otherwise H-passivated Si(001)-2×1 surface, reaction SiF4(g) → SiF3* + F* (dissociative adsorption) at neighbouring atoms of two dimers in one row (bare Si and bare Si), 2.36 nm² cell by r²SCAN+rVV10 => zero-point correction to the activation barrier (from the adsorbed state) -0.03 eV, zero-point correction to the transition-state energy (relative to the separated reactants) -0.02 eV, zero-point correction to the adsorption energy before reaction 0.01 eV, zero-point correction to the reaction energy (from the separated reactants to the product) 0.02 eV
α-cristobalite SiO$_{2}$(101) surface with 4.9 single silanol groups/nm², reaction O-Ti(C5Me5)(OMe)2* + H2O → O-Ti(C5Me5)(OH)(OMe)* + MeOH (co-reactant's ligand exchange; following O-H* + Ti(C5Me5)(OMe)3 → O-Ti(C5Me5)(OMe)2* + MeOH; the grafted Ti is bonded to one O of the surface), 1.63 nm² cell by r²SCAN+rVV10 => zero-point correction to the activation barrier (from the adsorbed state) -0.03 eV, zero-point correction to the transition-state energy (relative to the separated reactants) 0.07 eV, zero-point correction to the adsorption energy before reaction 0.10 eV, zero-point correction to the reaction energy (from the separated reactants to the separated products) 0.06 eV
bare GaAs(110), reaction PH3(g) → PH2* + H* (dissociative adsorption; PH2 goes to the Ga atom and H to the As atom) at two top atoms that face each other across a trough (bare Ga and bare As), 1.35 nm² cell by r²SCAN+rVV10 => zero-point correction to the activation barrier (from the adsorbed state) -0.11 eV, zero-point correction to the transition-state energy (relative to the separated reactants) -0.04 eV, zero-point correction to the adsorption energy before reaction 0.08 eV, zero-point correction to the reaction energy (from the separated reactants to the product) 0.03 eV
bare amorphous Al$_{2}$O$_{3}$ surface, ligand transfer O* + CF4 → O-CF3* + F*, which hands F to a top Al atom (originally bonded to 3 O), 1.11 nm² cell by r²SCAN+rVV10 (remark: one patch of a glass that a learned potential made) => zero-point correction to the activation barrier (from the adsorbed state) -0.03 eV, zero-point correction to the transition-state energy (relative to the separated reactants) -0.01 eV, zero-point correction to the adsorption energy before reaction 0.02 eV, zero-point correction to the reaction energy (from the separated reactants to the product) 0.03 eV
β-Si$_{3}$N$_{4}$(0001) terminated with 6.0 NH$_{2}$/nm² and 6.0 NH/nm², etch step (*N)2Si(OH)2 + H3PO4(g) → (*N)Si(OH)2(OPO(OH)2)···*NH (H3PO4 adding across the Si-N back bond; once the site has reacted with 1 H2O; the site also has a dative bond to *NH2), 1.50 nm² cell by r²SCAN+rVV10 => zero-point correction to the activation barrier (from the adsorbed state) -0.12 eV, zero-point correction to the transition-state energy (relative to the separated reactants) -0.07 eV, zero-point correction to the reaction energy (from the separated reactants to the product) 0.07 eV
Ge(100)-2×1 with the dangling bond of every dimer atom saturated by one H, etch step (*Ge)2GeI2 → the surface without it + GeI2(g) (GeI2 leaving; once the site has reacted with 1 HI), 1.28 nm² cell by r²SCAN+rVV10 (remark: the saddle may be that of another motion) => zero-point correction to the activation barrier -0.06 eV
H-terminated InN(0001) apart from the reaction site, reaction CH3* + H* → CH2* + H2(g) (elimination from an adsorbed fragment; the group's H leaves with the other site's H) at two neighbouring top atoms (In-CH3 and In-H), H on three top atoms in four, 1.30 nm² cell by r²SCAN+rVV10 => zero-point correction to the activation barrier -0.09 eV, zero-point correction to the reaction energy (to the separated products) -0.19 eV
(10$\bar{1}$0) surface of ruthenium carrying 1.1 F per nm² on the terrace, etch step *RuF4 + *F → RuF5(g) (the Ru is an adatom, and takes F from the terrace), 0.92 nm² cell by r²SCAN+rVV10 (remark: its electronic state is in doubt; other bonds change too; r2SCAN+rVV10's magnetism here may be an artefact) => zero-point correction to the activation barrier (from the start of the path) -0.02 eV
otherwise adsorbate-free Si(001)-(2×1) capped by one monolayer of Ge, reaction GeCl3* → GeCl2* + Cl* (decomposition of an adsorbed fragment; the group's Cl moves to a surface Ge atom that is two bonds from its site, and its Ge atom bonds to a surface Ge atom that is two bonds from its site) at the two atoms of one dimer (Ge-GeCl3 and Ge-Cl), 2.36 nm² cell by r²SCAN+rVV10 => zero-point correction to the activation barrier -0.01 eV
pristine InP(110) surface, etch step *InCl + HCl(g) → *InCl-Cl + H (on 1 P), where Cl is shared with In (HCl splitting its H-Cl bond; once the site has reacted with 1 HCl), 1.47 nm² cell by r²SCAN+rVV10 (remark: the saddle covers only a later part of the step) => zero-point correction to the activation barrier (from the start of the path) 0.00 eV, zero-point correction to the transition-state energy (relative to the separated reactants) 0.06 eV